{"compound": "Al in place of one Ru atom 3.9 Å below the stepped Ru(10-15) surface", "method": "rev-vdW-DF2", "perpendicular height of aluminum measured from the outermost atoms of the clean surface [Å]": -3.86, "shift of Al from its lattice site [Å]": 0.03, "shortest Al–Ru distance [Å]": 2.66, "Al Bader charge [e]": 1.84, "largest atomic displacement in the host lattice [Å]": 0.05}